Computed values

Al(N(CH3)2)2Cl adsorbed on Al-terminated Al3Ti(110) by rev-vdW-DF2 (remark: this method missed its lab check) => adsorption energy (negative if bound) -2.83 eV, formation energy (against Al(s), CH4(g), NH3(g), HCl(g) and H2(g)) -0.65 eV
amorphous gallium-zinc oxide (1:2 Ga:Zn), Zn atom (neighbours O at 1.90, 1.96 and 2.02 Å; nearest metal Zn at 2.79 Å; 1.71 Å from the defect) with the most spin in its sphere at an O vacancy (charge +1; the missing O was bonded to 4 Zn; nearest metals Zn at 1.7 Å, Zn at 2.1 Å, Zn at 2.1 Å, Zn at 2.6 Å and Zn at 3.2 Å) by DFT (r2SCAN) (remark: not checked against measurements; a learned potential made the glass; the isotropic part lacks core polarization; this form is never the stable one in HSE06) => isotropic ⁶⁷Zn hyperfine coupling 315 MHz, principal ⁶⁷Zn hyperfine value (smallest in size) 303 MHz, principal ⁶⁷Zn hyperfine value (middle in size) 306 MHz, principal ⁶⁷Zn hyperfine value (largest in size) 335 MHz
a-InGaZnO₄, In atom (bonded to 5 O; 3.93 Å from the defect) at interstitial H (charge +1; as a hydroxyl; nearest metals Ga at 2.3 Å, Zn at 2.4 Å, Zn at 2.6 Å, In at 2.8 Å and In at 2.8 Å) by DFT (r2SCAN) (remark: such values missed their lab check, which had only other elements; a learned potential made the glass; includes a lasting rearrangement of the glass) => quadrupole coupling C_Q of ¹¹⁵In 323 MHz, field-gradient asymmetry η 0.60
the gas-phase dissociative ionization e⁻ + Ni(MeCp)2 → Ni(MeCp) + MeCp⁺ + 2 e⁻ by PBE0-D3(BJ)//ωB97X-D3(BJ) (remark: not checked against measurements; a ground state's spin is unsure) => thermochemical threshold energy at 0 K 11.40 eV
gas-phase dissociation Ta(NtBu)H → Ta(NtBu) + H by PBE0-D3(BJ)//ωB97X-D3(BJ) (remark: not checked against measurements; a ground state's spin is unsure; lacks the spin-orbit correction) => bond dissociation energy at 0 K 2.74 eV
Sn-doped t-Hf₀.₅Zr₀.₅O₂ (P42/nmc, 18.8% Sn on cation sites), fully relaxed, single Hf₁₃Zr₁₃Sn₆O₆₄ SQS by DFT (r2SCAN) (remark: not checked against measurements) => shortest edge of the pseudocubic cell 5.072 Å, middle edge of the pseudocubic cell 5.095 Å, longest edge of the pseudocubic cell 5.313 Å
SiHBr₃ adsorbed on Si-terminated TiSi₂(111) (Strukturbericht C54) by r2SCAN+rVV10//rev-vdW-DF2 (remark: the same calculation in rev-vdW-DF2 missed its lab check; some starts fell apart, so it may be short-lived) => adsorption energy (negative if bound) -0.47 eV, formation energy (against HBr(g), SiH4(g) and H2(g)) -2.87 eV
wurtzite Al₀.₇₅Sc₀.₂₅N alloyed with B at 4.17% of the cation sites, fully relaxed, single Al₃₄Sc₁₂B₂N₄₈ SQS by DFT-LDA (remark: the same calculation in r2SCAN+rVV10 missed its lab check) => optical permittivity perpendicular to c 5.23, optical permittivity along c 5.50
EtI adsorbed on bare Mo(110), coverage 0.89 per nm², intact by r2SCAN+rVV10 (remark: at best metastable, as a reacted form is lower in r2SCAN+rVV10) => shortest bond from adsorbate I to surface Mo 2.79 Å, largest change in I-C bond length on adsorption 0.149 Å, largest change in C-H bond length on adsorption 0.019 Å, largest change in C-C bond length on adsorption -0.018 Å
HfO₂ (amorphous), one H2 molecule, at the TS, bottleneck of one cell, ring = 5 Hf + 5 O, d(bottleneck center–nearest atom) = 0.88 Å in the unperturbed host, guest–host d_min = 1.74 Å for H···O by r2SCAN+rVV10 (remark: a learned potential made the glass; bonds of the glass change; for the intact gas, which may also react with the glass) => harmonic wavenumber of the guest with the glass held still (highest mode) 3900 cm-1, harmonic wavenumber of the guest with the glass held still (2nd highest mode) 1440 cm-1, harmonic wavenumber of the guest with the glass held still (3rd highest mode) 1030 cm-1, harmonic wavenumber of the guest with the glass held still (4th highest mode) 630 cm-1, harmonic wavenumber of the guest with the glass held still (5th highest mode) 530 cm-1
Co(Me-amd)2 adsorbed on Si-terminated CoSi2(111), Me-amd: N,N'-dimethylacetamidinate by detailed balance with unit sticking on r2SCAN+rVV10//rev-vdW-DF2 (remark: the same calculation in rev-vdW-DF2 missed its lab check on binding energies; may be bound too weakly, as this method favours another spin) => log10 of the desorption rate constant in s⁻¹ (200 °C) -20.3, log10 of the desorption rate constant in s⁻¹ (300 °C) -12.7, log10 of the desorption rate constant in s⁻¹ (400 °C) -7.4
InGaZnO4 (R3m) with Nb on 25% of the In sites (3.1×10²¹ cm⁻³), crystal with Ga and Zn in separate layers, periodic array of neutral dopants, at the undoped r2SCAN lattice, site symmetry 3m, no spin-orbit coupling by LAK on r2SCAN geometries (remark: not checked against measurements; another form is close in energy, and other methods may prefer it; its carriers are neither clearly free nor bound) => mean energy of the majority-spin Nb d level in the conduction band (above the valence band edge) 3.18 eV, bottom of the majority-spin Nb d level in the conduction band (above the valence band edge) 2.35 eV, top of the majority-spin Nb d level in the conduction band (above the valence band edge) 3.65 eV, filling of the majority-spin Nb d level in the conduction band 53 %, share on Nb of the majority-spin Nb d level in the conduction band 76 %